When PtAu3B4 [C222] is calculated with r²SCAN, the ρ is 12.01 g/cm3, the average distance from each atom to its closest neighbor is 1.949 Å, the lattice parameter a is 5.796 Å, the b-axis length is 6.823 Å, the c is 5.799 Å and the average bond length from Pt to its 4 closest atoms is 2.140 Å.

When substitutional tin on the antimony site (site 3 of 4) in In6PAsSb4 [P1, triclinic] (substituted fraction x = 1/8) is calculated with HSE (remark: doubtful: it includes the strain energy of another functional's geometry), the substitutional energy is 1.04 eV.

When a (101)-oriented surface of RhMo2Ta3 [P4/mmm, tetragonal] (9.1 Å thick) is calculated with GGA-PBEsol, the surface energy γ is 3.15 J/m2.

When substitutional yttrium on the lanthanum site in Cu3La3Sb4 [I-43d, cubic] (substituted fraction x = 1/12) is calculated with HSE, the theoretical largest gap near E_F is 0.518 eV and the theoretical E_LUMO − E_HOMO is 0.518 eV.

When a neutral Y vacancy in Y2CrAgC [P4/mmm] (30-atom cell) is calculated with GGA-PBEsol, the electronic DOS in a window of about ±0.4 eV centered on the Fermi energy is 0.649 states/eV per atom, the spin polarization ratio near the Fermi energy is -11.28 %, the net magnetic moment of the simulation cell (spin only) is 13.48 Bohr magnetons and the largest local spin magnetic moment μ_spin is 1.952 Bohr magnetons.

We ran HSE on substitutional gallium on the germanium site (site 2 of 2) in SnGe2Si5 [Pmm2, orthorhombic] (substituted fraction x = 1/8) and found that its theoretical largest gap near E_F is 0.694 eV and its theoretical E_LUMO − E_HOMO is 0.000 eV.

When ZnLi3Co8Ge4 [I4/mmm, tetragonal] is calculated with HSE (remark: doubtful: it includes the strain energy of another functional's geometry), the ΔH_mix relative to Co2ZnGe (P4/mmm) and Co2LiGe (P4/mmm) is -36.00 meV atom⁻¹.

We ran mBJ on substitutional cobalt on the tin site in rutile SnO2 (substituted fraction x = 1/8) and found that its net magnetic moment of the simulation cell (spin only) is 1 Bohr magnetons and its largest local spin magnetic moment μ_spin is 1.222 Bohr magnetons.

When a neutral Ag vacancy in AgSb3 [R-3m] (52-atom cell, Sb-rich) is calculated with r2SCAN+SOC (remark: doubtful: it includes the strain energy of another functional's geometry), the formation energy E_f is 0.79 eV.

We ran HSE on a neutral vacant sulfur site (site 5 of 6) in Zn4S3Te [R3m, rhombohedral] (calculated in a cell of 48 atoms) and found that its mean radial shift ⟨Δr⟩ of the defect's first neighbours (negative if inward) is -0.198 Å and its largest displacement of a host atom is 0.744 Å.

We ran r²SCAN on substitutional silver on the silicon site in zircon (ZrSiO4) (substituted fraction x = 1/6) and found that its substitutional energy is 12.68 eV.

When Zr3PbO7 [P21/m, monoclinic] is calculated with LAK (remark: doubtful: it includes the strain energy of another functional's geometry), the ΔH_f is -3.36 eV/atom.

We ran HSE12s on a (11-20)-oriented surface of Cd3Mg2S4Se [R3m, rhombohedral] (4.1 Å thick) and found that its theoretical minimum direct band gap is 3.297 eV.

We ran BEEF-vdW on ZnNiPtHf [F-43m, cubic] and found that its electronic DOS in a window of about ±0.4 eV centered on the Fermi energy is 0.604 states/eV per atom.

When a neutral Se vacancy (site 1 of 4) in Mg2PbSnSe4 [Pmm2] (32-atom cell, from the pure elements) is calculated with r²SCAN, the formation energy E_f is 3.15 eV.

We ran PBEsol+DMFT on Cu4RuTa [F-43m, cubic] and found that its largest lasting magnetic moment of any d shell in the paramagnetic regime is 0.106 Bohr magnetons, its largest unscreened (instantaneous) d-shell local moment is 1.492 Bohr magnetons and its mass enhancement m*/m is 1.042.

When Sn substituting for In (site 1 of 2) in In3Te4 [R-3m] (1 in 12) is calculated with HSE12 (remark: doubtful), the electronic DOS in a window of about ±0.4 eV centered on the Fermi energy is 0.170 states/eV per atom.

When a neutral native lead interstitial in PbBrI [R-3m, rhombohedral] (calculated in a cell of 24 atoms) is calculated with r2SCAN+D3(BJ), the theoretical largest gap near E_F is 1.404 eV and the theoretical E_LUMO − E_HOMO is 0.877 eV.

We ran HSE on substitutional molybdenum on the germanium site (site 5 of 6) in GeS2 [Pc, monoclinic] (substituted fraction x = 1/12) (remark: doubtful) and found that its theoretical largest gap near E_F is 1.449 eV. In experiments on undoped GeS2 (amorphous), the optical gap is 3.2 eV (298 K, approximate).

We ran GGA-PBEsol on W substituting for Nb in Ta6Nb2CN3 [P2/m] (1 in 4) and found that its electronic DOS in a window of about ±0.4 eV centered on the Fermi energy is 0.383 states/eV per atom.

When a (110)-oriented surface of CaLi2Ge [Fm-3m, cubic] (11.6 Å thick) is calculated with LDA, the electronic DOS in a window of about ±0.2 eV centered on the Fermi energy is 0.260 states/eV per atom.

When a neutral Ag vacancy (site 2 of 2) in LiAg3I4 [I-42m] (32-atom cell) is calculated with HSE, the theoretical largest gap near E_F is 3.183 eV and the theoretical E_LUMO − E_HOMO is 0.000 eV.

We ran GGA-PBEsol on the (001) surface of In2SnBr2I2 [C2/m] (15.0 Å film) and found that its theoretical band gap E_g is 1.18 eV.

We ran r2SCAN+rVV10 on a (001)-oriented surface of Pb2MgS3 [Immm, orthorhombic] (12.2 Å thick) and found that its ionization potential (IP) is 4.77 eV.

When Al2GaPN2 [C2] is calculated with GGA-PBEsol, the electronic DOS in a window of about ±0.4 eV centered on the Fermi energy is 0.110 states/eV per atom and the ΔH_mix relative to Al2GaP3 (Immm) and Al2GaN3 (Immm) is 278.3 meV atom⁻¹.

When WTiO4 [Pnc2, orthorhombic] is calculated with r²SCAN, the electronic DOS in a window of about ±0.4 eV centered on the Fermi energy is 0.651 states/eV per atom and the ΔH_mix relative to WO2 (Pbcn) and TiO2 (Pbcn) is 112.5 meV atom⁻¹.

When a (10-10)-oriented surface of In3P2As [P63mc, hexagonal] (10.9 Å thick) is calculated with r²SCAN, the CBM depth below vacuum is 4.07 eV.

We ran PET-OMat-S (machine-learned potential) on RhLaMgSi2 [I-4m2, tetragonal] and found that its V/N is 19.0 A^3/atom.

We ran PET-OMat-S (machine-learned potential) on neutral tellurium on the titanium site in VTi3Te8 [R-3m, rhombohedral] (24-atom cell, chemical potentials of the pure elements) (remark: doubtful: it includes the strain energy of another functional's geometry) and found that its formation energy E_f is 3.48 eV.

When a (010)-oriented surface of Al4GaAs2Sb3 [Cm, monoclinic] (4.2 Å thick) is calculated with r2SCAN+rVV10, the CBM depth below vacuum is 3.71 eV.

When AlFeMgO4 [Imma, orthorhombic] is calculated with TPSS, the largest local spin magnetic moment μ_spin is 3.953 Bohr magnetons.

When substitutional lanthanum on the tantalum site in 2H-TaS2 (substituted fraction x = 1/8) is calculated with r²SCAN (remark: doubtful: the cells may differ in a second way, such as a distortion that only some of them made, so their differences needn't come from the stated change), the electronic DOS in a window of about ±0.4 eV centered on the Fermi energy is 0.434 states/eV per atom.